[rev-vdW-DF2] W2NbCrN4 (P3m1): electronic density of states near the Fermi level (within about 0.4 eV) = 0.484 states/eV per atom
[DFT-r2SCAN] cubic cobalt nickel silicide Co₃NiSi₈ (#221) (remark: doubtful): electronic density of states near the Fermi level (within about 0.4 eV) = 0.277 states/eV per atom
[DFT (LDA)] tetragonal Hf-Ga compound Hf₂Ga (#140): electronic density of states near the Fermi level (within about 0.4 eV) = 0.931 states/eV per atom
[AM05] Ca2SnGe2 (P4/mbm): electronic density of states near the Fermi level (within about 0.4 eV) = 0.403 states/eV per atom
[PW91] HfWO5 (Pm), N substituting for O (site 2 of 5), 5% N: electronic density of states near the Fermi level (within about 0.4 eV) = 0.190 states/eV per atom
[WC] cubic gold (Au) (#229): electronic density of states near the Fermi level (within about 0.4 eV) = 0.314 states/eV per atom
[rev-vdW-DF2] trigonal Ag-Al compound AgAl (#156), neutral H interstitial, simulation box of 32 atoms: electronic density of states near the Fermi level (within about 0.4 eV) = 0.327 states/eV per atom
[DFT-PBEsol] Cd2Al5 (I4/mmm), Ag substituting for Cd, 1 in 10: electronic density of states near the Fermi level (within about 0.4 eV) = 0.374 states/eV per atom
[PBE+D3(BJ)] trigonal titanium platinum selenide TiPt₂Se₆ (#164): electronic density of states near the Fermi level (within about 0.4 eV) = 0.296 states/eV per atom
[GFN1-xTB (tight binding)] trigonal NbMoS₂Se₂ (#156), neutral F interstitial, 24-atom simulation cell, -0.8% equibiaxial strain parallel to (0001): electronic density of states near the Fermi level (within about 0.4 eV) = 0.344 states/eV per atom
[DFT-PBE] Ge5Sn7 (Cm), As substituting for Sn (site 2 of 7), 7.14% As: electronic density of states near the Fermi level (within about 0.4 eV) = 0.231 states/eV per atom
[DFT-r2SCAN] WMoP2As2 (Cm), Te substituting for As (5-fold site), 8.33% Te: electronic density of states near the Fermi level (within about 0.4 eV) = 0.218 states/eV per atom
[GFN1-xTB (tight binding)] rhenium molybdenum tungsten sulfide ReMoW₂S₈, two-dimensional crystal: electronic density of states near the Fermi level (within about 0.4 eV) = 0.252 states/eV per atom
[DFT (LDA)] Zr3Ag3Sn2 (P4mm), Al substituting for Sn (next to 8 Ag and 4 Zr), 12.5% Al: electronic density of states near the Fermi level (within about 0.4 eV) = 0.486 states/eV per atom
[DFT-PBE] BaNi2Al9 (P6/mmm): electronic density of states near the Fermi level (within about 0.4 eV) = 0.347 states/eV per atom
[DFT-PBEsol] cubic hafnium cobalt silicide HfCoSi (#216), Zr substituting for Hf, 1 out of 8 (remark: doubtful): electronic density of states near the Fermi level (within about 0.4 eV) = 1.075 states/eV per atom, spin polarisation near the Fermi level = -22.67 %
[rev-vdW-DF2] monoclinic ordered MoSe₀.₅Te₁.₅ (#6), Bi substituting for Te (site 3 of 6), 8.33% Bi-doped: electronic density of states near the Fermi level (within about 0.4 eV) = 0.408 states/eV per atom
[PBE+U] anti-CdI2-type dititanium monoxide (#164): electronic density of states near the Fermi level (within about 0.4 eV) = 0.403 states/eV per atom
[DFT-PBE] Cr3Si-type Ti₃Pt, neutral H interstitial, simulation box of 32 atoms: electronic density of states near the Fermi level (within about 0.4 eV) = 1.115 states/eV per atom
[DFT-PBE] TiTaNbAl9 (Fmm2), Ga substituting for Al (next to 8 Al, 1 Nb, 1 Ta and 2 Ti), 1 in 27: electronic density of states near the Fermi level (within about 0.4 eV) = 0.274 states/eV per atom
[DFT (LDA)] hexagonal niobium tungsten telluride NbWTe₄ (#187), neutral W on the Te site (next to 3 Nb), simulation box of 24 atoms: electronic density of states near the Fermi level (within about 0.4 eV) = 0.277 states/eV per atom
[DFT-r2SCAN] trigonal hafnium tantalum niobium carbide HfTaNbC₃ (#156), vanadium substituting for Ta, 1 out of 4: electronic density of states near the Fermi level (within about 0.4 eV) = 0.297 states/eV per atom
[r2SCAN+rVV10] monoclinic ordered Ga₀.₅In₀.₅Sb (#8): electronic density of states near the Fermi level (within about 0.4 eV) = 0.384 states/eV per atom
[PW91] orthorhombic Ti-Mo-Ga compound Ti₃Mo₃Ga₄ (#38), Si substituting for Ga (site 3 of 3), 12.5% Si-doped: electronic density of states near the Fermi level (within about 0.4 eV) = 0.474 states/eV per atom
[DFT-r2SCAN] rhombohedral TiHfCN (#166), neutral N on the C site, simulation box of 32 atoms: electronic density of states near the Fermi level (within about 0.4 eV) = 0.302 states/eV per atom
[vdW-DF2] orthorhombic Ti-Ta-Nb-Al compound TiTa₂NbAl₁₂ (#47), Zr substituting for Ta, 1 out of 4: electronic density of states near the Fermi level (within about 0.4 eV) = 0.282 states/eV per atom
[DFT-r2SCAN] hexagonal Ba-Ac compound Ba₃Ac (#194), La substituting for Ba, 1 out of 18: electronic density of states near the Fermi level (within about 0.4 eV) = 1.692 states/eV per atom
[vdW-DF-cx] Ti2CN (R-3m): electronic density of states near the Fermi level (within about 0.4 eV) = 0.308 states/eV per atom
[DFT-r2SCAN] rhombohedral sodium titanium oxide NaTiO₂ (#160): electronic density of states near the Fermi level (within about 0.4 eV) = 0.482 states/eV per atom
[DFT-PBE] monoclinic tantalum molybdenum platinum silicide TaMoPt₄Si₆ (#6), As substituting for Si (site 3 of 6), 1 out of 12: electronic density of states near the Fermi level (within about 0.4 eV) = 0.244 states/eV per atom
[DFT-PBEsol] RuIrO4 (P-421m), neutral O vacancy (next to 1 Ir and 2 Ru), 24-atom cell: electronic density of states near the Fermi level (within about 0.4 eV) = 0.563 states/eV per atom
[DFT-PBEsol] hexagonal yttrium scandium boride YSc₃B₈ (#191): electronic density of states near the Fermi level (within about 0.4 eV) = 0.304 states/eV per atom, mixing enthalpy with respect to P6/mmm YB₂ and P6/mmm ScB₂ = 23.85 meV/atom